Calculated properties

Calculations on ordered GaP0.25As0.75 in #8 with DFT-PBE yield an a of 13.33 angstrom, a lattice constant b of 4.023 angstrom, a c lattice constant of 6.960 angstrom, a density of 4.831 g cm⁻³, an avg. NN distance rNN of 2.437 angstrom and a β (conventional cell) of 100.1 deg.